First-principles data

Crystal & Functional & Remark & Thermochemical threshold energy at 0 K [eV] \\
\hline
electron-impact dissociative attachment of BF2I gas forming BF2 and I⁻ & CCSD(T)//ωB97X-D3(BJ) & not checked against measurements & 0.54 \\